Ta7NbC2N2 (space group Pm) by MS2 (remark: doubtful: it includes the strain energy of another functional's geometry) → Nb4CN–Ta4CN mixing energy (P21/m endmembers as reference) -9.606 meV per atom